DFT results

According to PBEsol, Si: silicon with 2 B added and 1 Si removed, structure 6dfed3 has a ΔE vs. initial structure of 0.29 eV.
According to PBEsol, GaN: GaN with 1 F, 1 O and 2 H added, and 1 Ga and 1 N removed, in charge state −1, structure 92f3f2 has a ΔE vs. initial structure of -0.48 eV.
According to PBEsol, HfO2: monoclinic HfO2 with 2 F and 1 Ti added, and 1 Hf and 1 O removed, structure 616f63 has a ΔE vs. initial structure of -0.28 eV.
At the PBEsol level, SiC: 4H-SiC with 3 C added, in charge state +1, structure 6cff9d shows a ΔE vs. initial structure of -3.86 eV.
According to PBEsol, MoS2: monolayer MoS2 with 1 H added and 3 Mo removed, structure 6d1972 has a ΔE vs. initial structure of -2.95 eV.